Compound & Symmetry & Case & Theory & Result \\
\hline
YGe3 & Cmcm & +2% biaxial strain in the (100) plane, other dimensions held & r²SCAN & density of states within about 0.2 eV of the Fermi level 0.300 states/eV per atom; energy relative to the unstrained cell 9.754 meV/atom; mean in-plane stress, positive in tension 3.622 GPa \\
Ag$_4$Au$_4$Sn & I4/mmm & - & r²SCAN & density of states within about 0.2 eV of the Fermi level 0.260 states/eV per atom \\